Simulation summary

compound, case, theory, minimum Rh–Rh bond length [Å], longest Rh-Rh bond distance [Å], min. Rh-C bond length (C in adsorbate) [Å], max. Rh-C bond length (substrate-adsorbate) [Å]
pristine rhodium (111) substrate, "surface Rh atom (bonded to 9 Rh, and to 2 C of the adsorbate; 0.1 Å above the adsorbate-free surface's top heavy atom; one of 2 alike) beside intact adsorbed pyridine, adsorbed at a surface density of 1.01 × 10¹⁴ per cm²", r2SCAN+rVV10, 2.63, 2.85, 2.17, 2.18